When a Sb-on-P substitution (site 1 of 2) in Al3PAs2 (Pm, #6) (1 out of 8) is calculated with HSE, the theoretical widest DOS gap near the Fermi level EF is 1.988 eV and the theoretical energy separation between the highest filled and lowest empty states is 1.988 eV.

We ran r²SCAN+D3(BJ)-ATM+SOC on the (110) surface of Mg4Rh5Ge (P4/mmm) (8.6 Å film) (remark: doubtful: it includes the strain energy of another functional's geometry) and found that its E_surf is 1.8 J m⁻².

When I substituting for Te (next to 4 Zn) in Mg2Zn4Se3Te3 (Cm) (1 in 9) is calculated with LDA (remark: doubtful: it includes the strain energy of another functional's geometry), the substitutional energy is 0.8 eV.

When OsInO4 (P2_1/c, #14) is calculated with r²SCAN, the E_f is -1.4 eV per atom.